DFT results

When Fe8Co5Ni3 intermetallic (space group P4mm, No. 99) is calculated with WC, the density of states within about 0.4 eV of the Fermi level is 1.036 states/eV per atom, the spin polarisation near the Fermi level is -70.66 % and the largest spin moment on one atom is 2.792 μB.

When neutral Mg on the Sn site (Mg_{Sn}) (site 1 of 2) in Mg5AgSn4 intermetallic (space group P4/mmm, No. 123) (40-atom cell) is calculated with GGA-PBEsol, the density of states within about 0.4 eV of the Fermi level is 0.431 states/eV per atom.

We ran r²SCAN on In substituting for Al (site 1 of 3) in Pt2NiAl3 (space group R3m) (1 in 12) and found that its density of states within about 0.4 eV of the Fermi level is 0.490 states/eV per atom.

When Pd substituting for Ir in RuIr2Si2 (space group P-3m1) (1 in 12) is calculated with optB88-vdW, the density of states within about 0.4 eV of the Fermi level is 0.519 states/eV per atom.

When a neutral Au-on-Mg antisite (7-fold site) in Mg4NiAu2 (space group R-3m) (28-atom cell) is calculated with r²SCAN, the density of states within about 0.4 eV of the Fermi level is 0.343 states/eV per atom.

When Y6Rh5Cu (space group Cmmm) is calculated with r2SCAN+SOC, the density of states within about 0.4 eV of the Fermi level is 0.510 states/eV per atom.

We ran HSE06 on Co3PtAl4 intermetallic (space group R3, No. 146) and found that its density of states within about 0.4 eV of the Fermi level is 0.169 states/eV per atom, its spin polarisation near the Fermi level is 25.03 % and its largest spin moment on one atom is 1.785 μB.

We ran r2SCAN+rVV10 on Au substituting for Co (Au_{Co}) in tantalum cobalt nickel silicide (TaCoNiSi3) (space group R3m, No. 160) (1 in 4) (remark: doubtful: the average over energy may be far from the value at the Fermi level itself, and can even change the other way) and found that its density of states within about 0.4 eV of the Fermi level is 0.299 states/eV per atom.